r2SCAN meta-GGA run on Rb3NaAg2H6 [P-3m1] finished: splitting of the top two valence bands = 0.17 eV
r2SCAN meta-GGA run on rubidium calcium oxide (Rb6CaO4) [P6_3mc, hexagonal] finished: splitting of the top two valence bands = 0.08 eV